DFT results

* alpha-cristobalite silica (space group P41212, No. 92), substitutional Au on the Si site, 25% Au substitution: HSE06 calculated width of the largest electronic gap close to EF 2.815 eV, calculated energy of the lowest unoccupied state relative to the highest occupied state 0.000 eV, M_tot per cell 1 Bohr magnetons, maximum local spin moment 0.219 Bohr magnetons [lab value: undoped SiO2 (amorphous, fused silica): band gap = 9.0 eV (298 K)]
* Ag4 O4 S1 Te1 (space group P213, No. 198), substitutional Si on the S site, 1-in-4 replacement: BEEF-vdW calculated width of the largest electronic gap close to EF 0.731 eV, calculated energy of the lowest unoccupied state relative to the highest occupied state 0.000 eV
* Cd3 Mg2 S5 (space group R3m, No. 160), neutral S vacancy (site 5 of 5), 30-atom supercell: CAM-B3LYP calculated width of the largest electronic gap close to EF 4.821 eV, calculated energy of the lowest unoccupied state relative to the highest occupied state 4.821 eV
* δ-strontium metasilicate: HSE06 calculated width of the largest electronic gap close to EF 6.170 eV, calculated energy of the lowest unoccupied state relative to the highest occupied state 6.170 eV
* Cd1 Te7 Zn6 (space group R3m, No. 160), neutral Te vacancy (site 3 of 7), 42-atom supercell: HSE06 calculated width of the largest electronic gap close to EF 1.498 eV, calculated energy of the lowest unoccupied state relative to the highest occupied state 1.498 eV
* Cd3ZnSe4 (space group Pm): PBEsol calculated width of the largest electronic gap close to EF 0.599 eV, calculated energy of the lowest unoccupied state relative to the highest occupied state 0.599 eV
* Ge2N2O (space group Cm), Cd substituting for Ge, 1 in 12: mBEEF calculated width of the largest electronic gap close to EF 1.918 eV, calculated energy of the lowest unoccupied state relative to the highest occupied state 0.389 eV
* Cd1 Cl2 O1 Pb1 (space group P21/c, No. 14), neutral Cl vacancy (2-fold site), 40-atom supercell: HSE06 calculated width of the largest electronic gap close to EF 2.529 eV, calculated energy of the lowest unoccupied state relative to the highest occupied state 1.095 eV, M_tot per cell 1 Bohr magnetons, maximum local spin moment 0.116 Bohr magnetons